| formula | space group | system | theory | remark | result | experiment |
|---|---|---|---|---|---|---|
| Mn1 Ni1 | Pm-3m, no. 221 | constrained to the BeNi lattice | DFT-LDA | - | density of electronic states g(E) within roughly 0.2 eV on either side of the Fermi level 1.799 states/eV per atom; avg. Fermi velocity vF 2.683 10⁵ m/s; spin polarisation of the electronic states near the Fermi level -15.97 %; largest local spin magnetic moment μ_spin 0.371 μB | - |
| IrRhPt6 | P-6m2 | - | GGA-PBE | - | density of electronic states g(E) within roughly 0.2 eV on either side of the Fermi level 1.841 states/eV per atom | - |
| B1 NbC | - | - | optB88-vdW | - | density of electronic states g(E) within roughly 0.2 eV on either side of the Fermi level 0.377 states/eV per atom; avg. Fermi velocity vF 7.861 10⁵ m/s | - |
| Al2 Co1 Cu1 | P4/mmm, no. 123 | - | GGA-PBEsol | - | density of electronic states g(E) within roughly 0.2 eV on either side of the Fermi level 0.484 states/eV per atom; avg. Fermi velocity vF 4.419 10⁵ m/s; shear modulus (VRH average) 78.15 GPa; VRH Young's modulus 201.3 GPa; elastic modulus C11 231.7 GPa; elastic modulus C12 120.6 GPa | - |
| C3 Si3 Sn2 | P3m1, no. 156 | 2 GPa | r²SCAN | - | density of electronic states g(E) within roughly 0.2 eV on either side of the Fermi level 0.070 states/eV per atom | - |
| Cd3BN3 | P4/mmm | - | GGA-PBE | - | density of electronic states g(E) within roughly 0.2 eV on either side of the Fermi level 0.081 states/eV per atom | - |
| C1 Ca1 Ge1 O1 | P3m1, no. 156 | - | GGA-PBE | - | density of electronic states g(E) within roughly 0.2 eV on either side of the Fermi level 0.986 states/eV per atom; avg. Fermi velocity vF 1.680 10⁵ m/s | - |
| InVTe4 | P2/m | +2.25% biaxial strain in the (001) plane, other dimensions held | DFT-LDA | - | density of electronic states g(E) within roughly 0.2 eV on either side of the Fermi level 0.799 states/eV per atom; spin polarisation of the electronic states near the Fermi level 2.42 %; largest local spin magnetic moment μ_spin 0.281 μB | - |
| C1 Ge1 Sn2 | P-4m2, no. 115 | 4 GPa | DFT-LDA | - | density of electronic states g(E) within roughly 0.2 eV on either side of the Fermi level 0.117 states/eV per atom | - |
| Ca1 P1 S1 Y1 | P4/mmm, no. 123 | biaxially strained by -2.4% in the (100) plane, cell otherwise fixed | GGA-PBEsol | - | density of electronic states g(E) within roughly 0.2 eV on either side of the Fermi level 0.043 states/eV per atom; E_strain 16.16 meV per atom; average in-plane stress (tensile positive) -4.886 GPa | - |
| Ge1 Mg1 Sb2 Zn1 | P-6m2, no. 187 | 0.5 GPa | r²SCAN | - | density of electronic states g(E) within roughly 0.2 eV on either side of the Fermi level 0.349 states/eV per atom | - |
| Ru2PtNi | P3m1 | - | GGA-PBEsol | doubtful: the k-mesh, or the interpolation on it, may be too coarse | density of electronic states g(E) within roughly 0.2 eV on either side of the Fermi level 1.295 states/eV per atom | - |
| S1 Se3 V1 W1 | P3m1, no. 156 | constrained to the NbWSSe₃ lattice | GGA-PBEsol | - | density of electronic states g(E) within roughly 0.2 eV on either side of the Fermi level 0.344 states/eV per atom; spin polarisation of the electronic states near the Fermi level -49.42 %; largest local spin magnetic moment μ_spin 0.724 μB | - |
| Nb1 O4 V1 | Cmmm, no. 65 | (001) in-plane biaxial strain of +1.5% | GGA-PBEsol | - | density of electronic states g(E) within roughly 0.2 eV on either side of the Fermi level 0.525 states/eV per atom; spin polarisation of the electronic states near the Fermi level 79.83 %; largest local spin magnetic moment μ_spin 1.449 μB; E_strain 5.218 meV per atom; average in-plane stress (tensile positive) 5.530 GPa | - |
| Ca1 Ge4 Hf1 Ru4 | C2/m, no. 12 | under +3.6% shear between [001] and [010] | MS2 | - | density of electronic states g(E) within roughly 0.2 eV on either side of the Fermi level 0.500 states/eV per atom | - |
| C1 N4 Nb5 | P-6m2, no. 187 | - | GGA-PBE | - | density of electronic states g(E) within roughly 0.2 eV on either side of the Fermi level 0.295 states/eV per atom | - |
| CoPd3Ni2Si3 | I-4m2 | - | DFT-LDA | - | density of electronic states g(E) within roughly 0.2 eV on either side of the Fermi level 0.658 states/eV per atom | - |
| Hf1 N3 Zr2 | P-3m1, no. 164 | - | GGA-PBEsol | - | density of electronic states g(E) within roughly 0.2 eV on either side of the Fermi level 0.301 states/eV per atom | - |
| Al1 La2 O6 Ru1 | P4/mmm, no. 123 | - | SCAN | - | density of electronic states g(E) within roughly 0.2 eV on either side of the Fermi level 0.359 states/eV per atom | - |
| Mo1 N2 V1 | P-6m2, no. 187 | - | optB88-vdW | - | density of electronic states g(E) within roughly 0.2 eV on either side of the Fermi level 0.524 states/eV per atom | - |
| bcc V | - | - | GGA-PBEsol | - | density of electronic states g(E) within roughly 0.2 eV on either side of the Fermi level 1.716 states/eV per atom; avg. Fermi velocity vF 4.082 10⁵ m/s; elastic modulus C11 295.1 GPa; elastic modulus C12 151.3 GPa; melting temperature 2214 K | C11 = 228 GPa (single crystal, 298 K, adiabatic), C12 = 120 GPa (single crystal, 298 K), melting point = 1900 °C (bcc, approximate) |
| C2 Ge2 Hf1 Si3 | P3m1, no. 156 | - | GGA-PBEsol | - | density of electronic states g(E) within roughly 0.2 eV on either side of the Fermi level 0.342 states/eV per atom | - |
| Ba2 Bi1 Nb1 O6 | P4/mmm, no. 123 | - | DFT-LDA | - | density of electronic states g(E) within roughly 0.2 eV on either side of the Fermi level 0.118 states/eV per atom | - |
| Ga2 I1 N1 | P-6m2, no. 187 | - | r²SCAN | - | density of electronic states g(E) within roughly 0.2 eV on either side of the Fermi level 0.154 states/eV per atom | - |